With a collision-limit estimate on ωB97M-V//PBE0-D3(BJ), we obtain for the gas-phase reaction SeFCl → SeCl + F (remark: not checked against measurements) a log₁₀ of the upper-bound high-pressure-limit rate coefficient in s⁻¹ at 200 °C of -20.1, a log₁₀ of the upper-bound high-pressure-limit rate coefficient in s⁻¹ at 300 °C of -13.8 and a log₁₀ of the upper-bound high-pressure-limit rate coefficient in s⁻¹ at 400 °C of -9.4.